Calculated properties

Task: estimate the r2SCAN with semicore states result for a Ga atom (bonded to 4 O at 1.78 to 1.97 Å) in low-density amorphous InGaZnO4 (4.75 g/cm³) (quenched structure 1, no defects) (remark: such values missed their lab check; a learned potential made the glass).
Answer: quadrupole interaction constant C_Q of the ⁷¹Ga nucleus 29.8 MHz

Task: estimate the one-shot HSE06 on r2SCAN+rVV10 orbitals and geometries result for an unsupported 5-cation-layer HfO2 (110) slab cleaved from the cubic Fm-3m phase (unpassivated, symmetry enforced) (remark: not checked against measurements; keeps its phase only while its symmetry is held).
Answer: E_surf (mean of both faces) 1.61 J/m^2 and relative energy with the bulk monoclinic (P21/c) phase set to zero 958.9 meV per cation